Computed values

La2CoGa10 (space group I4/mmm)
functional: MACE-MPA-0 (machine-learned potential)
bulk modulus: 69 GPa

cubic palladium tantalum fluoride (PdTaF6) (space group Fm-3m, No. 225)
functional: r2SCAN meta-GGA
lattice constant a: 8.582 Å
density: 4.218 g/cm³
mean distance to the nearest neighbour: 1.967 Å
shortest distance from F to its first shell of neighbours: 1.908 Å
longest distance from F to its first shell of neighbours: 1.908 Å

Au3Cu4In2 (space group C2/m)
functional: vdW-DF3-opt2
density of states within about 0.2 eV of the Fermi level: 0.290 states/eV per atom

tetragonal Pt4Cu2InGa intermetallic (space group P4/mmm, No. 123)
functional: PET-MAD-S 1.6 (machine-learned potential)
volume: 14.7 Å³ per atom